Calculations on Cd on Ga's site in wurtzite GaN (P63mc) (charge 0, spin 1/2, about Cs symmetry, nucleus: Ga with 4 N at 1.91 to 1.95 Å, 4.77 Å from the atom with the most spin, mean of 2 alike) with HSE06 (remark: the isotropic part lacks core polarization) yield a gallium-69 hyperfine parameter along the principal axis of weakest coupling of -11.2 MHz, a ⁶⁹Ga A-tensor eigenvalue of intermediate magnitude of -13.6 MHz and a ⁶⁹Ga A-tensor eigenvalue of largest magnitude of -14.0 MHz.
With HSE06, we obtain for O on P's site next to Si on Ga's site in zinc-blende GaP (F-43m) (charge +1, spin 1/2, about Cs symmetry, nucleus: Ga with 4 P at 2.36 to 2.37 Å, 3.78 Å from the atom with the most spin, mean of 2 alike) (remark: this charge is never the stable one; the isotropic part lacks core polarization) a gallium-69 hyperfine parameter along the principal axis of weakest coupling of 68.6 MHz, a ⁶⁹Ga A-tensor eigenvalue of intermediate magnitude of 69.9 MHz and a ⁶⁹Ga A-tensor eigenvalue of largest magnitude of 80.2 MHz.
Calculations on Fe on Ga's site next to S on O's site in β-Ga2O3 (C2/m) (charge +2, spin 5/2, on the O site with 3 Ga at a mean 1.91 Å and the Ga site with 6 O at a mean 2.00 Å, about C1 symmetry, nucleus: Ga with 4 O at 1.84 to 1.86 Å, 3.37 Å from the atom with the most spin) with HSE06 (remark: the isotropic part lacks core polarization) yield a gallium-69 hyperfine parameter along the principal axis of weakest coupling of 5.74 MHz, a ⁶⁹Ga A-tensor eigenvalue of intermediate magnitude of 6.26 MHz and a ⁶⁹Ga A-tensor eigenvalue of largest magnitude of 8.58 MHz.